Simulation summary

1. Ge3SeSn2Te4 [Cm, no. 8], neutral Vac_{Ge} (site 3 of 3), 30-atom supercell, referenced to the pure elements: r²SCAN (remark: doubtful: it includes the strain energy of another functional's geometry) E_form 0.08 eV
2. MoN [P6_3/mmc, no. 194], Sr_{Mo} (site 1 of 2), 1 out of 16: HSE06 substitution energy 1.97 eV
3. Hg2O3Zn [Cmc2_1, no. 36], neutral Vac_{Zn}, periodic cell with 36 atoms: PBEsol (remark: doubtful: the moment doesn't fit the electron count, so bands are partly filled on this k-mesh) calculated electronic gap between occupied and empty levels 0.000 eV
4. AsS4Sc [P-1, no. 2]: LDA calculated E_gap 1.18 eV
5. AlIrW6 [Pm-3, no. 200], Hg_{Al}, 1 out of 4: r²SCAN length of lattice vector a 5.006 angstrom, ⟨dNN⟩ (dopant site, 12-fold coordination) 2.878 angstrom, change in average atomic volume 0.986 %
6. Y5Hf3N8 [R-3m], neutral Y vacancy (site 1 of 3), 32-atom cell, from the pure elements: r²SCAN E_form 4.61 eV
7. AgRb2S4Ta (010) [Fddd, no. 70], 6.8 Å thin film: HSEsol calculated smallest direct gap 3.438 eV
8. RhCo3Pt, (11-20) film, about 8 Å thick, with Cu for the outermost Rh: HSE06 E_vac − EF 4.43 eV
9. KP2BiSe6 [P21], Ge substituting for Bi, 1 in 4: SevenNet-l3i5 (machine-learned potential) substitution energy 0.58 eV
10. Co4Rh3 (11-20) [R-3m, no. 166], 3.9 Å thin film: r²SCAN+rVV10 density of electronic states g(E) within roughly 0.2 eV on either side of the Fermi level 0.971 states/eV per atom, spin polarization near the Fermi level -53.91 %, largest single-site spin moment (m_max) 2.244 μ_B
11. Al2GaPbPt12 [I4/mmm, no. 139]: mBEEF volume per atom 14.8 Å3/atom
12. Ta2VO6 [C2/m], (010) surface, 5.6 Å film: r²SCAN specific surface energy 1.23 J m-2
13. BaCaPb (101) [P4/nmm, no. 129], 8.9 Å thin film: rev-vdW-DF2 (remark: doubtful: the gap is so narrow that the bands may be crossed or inverted) calculated smallest direct gap 0.212 eV
14. Bi3SbSc4 [P2/c, no. 13], Pb_{Sc} (next to 5 Bi and 1 Sb), 4.17% Pb substitution: r²SCAN length of lattice vector a 7.359 angstrom, length of lattice vector b 8.496 angstrom, lattice constant c 7.357 angstrom, ⟨dNN⟩ (dopant site, 6-fold coordination) 3.124 angstrom, change in average atomic volume 1.477 %
15. Cs2I6Th [P-3m1, no. 164]: PET-MAD-S 1.6+D3(BJ) (machine-learned potential) bulk modulus K 11 GPa
16. Hg2Se2Te3Zn3 [R3m, no. 160]: r²SCAN+SOC (remark: doubtful: the gap is so narrow that the bands may be crossed or inverted) calculated E_gap 0.08 eV
17. high-pressure clinoenstatite (MgSiO3) [C2/c], B substituting for Si, 1 in 8: HSE06 length of lattice vector a 9.302 angstrom, length of lattice vector b 8.858 angstrom, lattice constant c 4.948 angstrom, ⟨dNN⟩ (dopant site, 4-fold coordination) 1.495 angstrom, change in average atomic volume -2.185 %
18. CrMnNbW [F-43m, no. 216], neutral Vac_{W}, 32-atom supercell, referenced to the pure elements: WC (remark: doubtful: it includes the strain energy of another functional's geometry) E_form 4.06 eV
19. Rh2Ta (001) [I4_1/amd, no. 141], 12.0 Å thin film: LDA calculated E_gap 0.00 eV
20. AsGa8N2P3Sb2 [C2, no. 5]: r²SCAN formation energy per atom -0.33 eV per atom
21. C2GeHf4Si (11-20) [P-6m2, no. 187], 4.9 Å thin film: r²SCAN+D3(BJ) density of electronic states g(E) within roughly 0.2 eV on either side of the Fermi level 0.702 states/eV per atom
22. AgCu3Ti2 (11-20) [P3m1, no. 156], 4.0 Å thin film: r²SCAN specific surface energy 1.49 J m-2
23. Cd6SSe2Te3 [Cm, no. 8], Ga_{Cd} (site 5 of 6), 1 out of 18: PBEsol (remark: doubtful) substitution energy 0.83 eV
24. Ga4La9 (101) [I4/m, no. 87], 9.3 Å thin film: HSE12s E_vac − EF 2.51 eV